Computed values

formula	case	functional	remark	reaction energy for desorption [eV]
otherwise clean AlAs(110) surface	reaction Cl* → Cl(g) (desorption of a radical) at a surface Al atom, one As neighbor left uncapped, A_cell = 1.36 nm²	r2SCAN+rVV10	not checked against measurements	3.18
otherwise clean GaSb(110) surface	reaction Al(CH3)2* → AlCH3* + CH3(g) (desorption of a radical) at a surface Sb atom, periodic surface cell, 1.58 nm²	r2SCAN+rVV10	not checked against measurements; includes a rearrangement of the surface	2.67
otherwise clean InAs(110) surface	reaction CH3* → CH3(g) (desorption of a radical) at a surface In atom, one As neighbor left uncapped, A_cell = 1.57 nm²	r2SCAN+rVV10	not checked against measurements	1.03
otherwise clean InP(110)	reaction Al(CH3)2* → AlCH3* + CH3(g) (desorption of a radical) at a surface P atom, 1.47 nm² cell	HSE06-D3(BJ)//r2SCAN+rVV10	not checked against measurements	2.94